Calculated properties

PET-OMat-S (machine-learned potential) run on K2Mg2AsBi (P4mm) finished: mean atomic volume = 31.1 Å3/atom
r2SCAN run on ordered Sn0.2Ge0.8 (I41/a) finished: mean atomic volume = 25.1 Å3/atom
PET-MAD-S 1.6 (machine-learned potential) run on HT-TiPtGe (Pnma) finished: mean atomic volume = 15.6 Å3/atom
r2SCAN run on ordered In0.8Al0.2N (I-4m2) finished: mean atomic volume = 14.4 Å3/atom